| compound | space group | system | theory | remark | arsenic-75 quadrupolar coupling constant CQ [MHz] | Voronoi atomic spin population ρ [electrons] |
|---|---|---|---|---|---|---|
| zinc-blende GaAs | F-43m | Si on Ga's site next to interstitial H, charge +1, spin 1/2, about C3v symmetry, nucleus: As with 4 Ga at 2.43 to 2.46 Å, 3.66 Å from the atom with the most spin, mean of 3 alike | PBEsol on HSE06 geometries | this charge is never the stable one | -5.88 | 0.024 |